Crystal	Symmetry	Theory	Calculated Eg [eV]
CdZn3Sn2O8	R-3m, no. 166	HSE06	2.0